According to r2SCAN+rVV10, the rubidium potassium calcium antimonide RbKCa2Sb2 (space group P4mm) (at 300 K) has a median MFP of heat-carrying phonons of 13 nm, a median group velocity vg of the heat carriers of 1.8 km/s and a median heat-carrier lifetime of 7.1 ps.
At the r2SCAN+rVV10 level, the indium selenide InSe3 (space group P1) (at 300 K) shows a phonon frequency at 50% of cumulative κ_lat (grain size 100 nm) of 32 1/cm and a phonon frequency at 90% of cumulative κ_lat (grain size 100 nm) of 73 1/cm.